Calculations on a (010) slab of FeSc3C4 [Immm] (6.5 Å thick layer) with PET-OMat-S (machine-learned potential) yield a surface formation energy of 2.17 J/m^2.